Within DFT-r2SCAN, CrFe5Al2 [I4/mmm] (remark: doubtful: it relaxed to a cell whose proportions differ from the given one's by over 8%) is found to have a bulk elastic modulus of 153 GPa.
Within EAM (force field), Co4PdNi [P-6m2] is found to have a bulk elastic modulus of 174 GPa.
Within PET-OMat-S (machine-learned potential), PbSn2ZnTe4 [P2/m] is found to have a bulk elastic modulus of 39 GPa.
Zr2Ni2GeSb [I-42d] was studied in MACE-MPA-0 (machine-learned potential), where its bulk elastic modulus equals 154 GPa.
TiWN [P4/nmm] was studied in HSE03, where its bulk elastic modulus equals 284 GPa.
Within DFT-PBEsol, Co5Ga4Al [P4/mmm] is found to have a bulk elastic modulus of 200 GPa.
Mg4LaAl3 [P4/mmm] was studied in DFT-r2SCAN, where its bulk elastic modulus equals 50 GPa.
B5PAs3Sb [R3m] was studied in DFT-PBEsol, where its bulk elastic modulus equals 136 GPa.